{"formula": "Cl3OOs", "sg": "No. 136", "xc": "r²SCAN+rVV10", "energy above hull [meV/atom]": 0.0, "cohesive energy [eV/atom]": 3.89, "density [g/cm³]": 5.03, "formation energy with spin-orbit coupling [eV/atom]": -0.827}
{"formula": "O2ScY", "sg": "No. 166", "xc": "DFT (r2SCAN)", "interband ε2 (3 eV)": 1.6, "interband ε2 (5 eV)": 1.8}
{"formula": "Sc6GeAs3S2", "sg": "C2/m", "xc": "DFT (r2SCAN)", "electrons per atom (filled shells, As 4s)": 1.6, "band centre from the Fermi level (filled shells, As 4s) [eV]": -11.27, "electrons per atom (filled shells, As 4p)": 4.1, "band centre from the Fermi level (filled shells, As 4p) [eV]": -3.11, "electrons per atom (filled shells, S 3p)": 4.8, "band centre from the Fermi level (filled shells, S 3p) [eV]": -5.02}
{"formula": "FeSb2Ti6", "sg": "No. 189", "xc": "DFT (r2SCAN)", "shear modulus [GPa]": 56.8, "Young's modulus [GPa]": 148, "Poisson ratio": 0.30, "density [g/cm³]": 6.22, "hydrostatic bulk modulus [GPa]": 123, "universal anisotropy index": 0.61}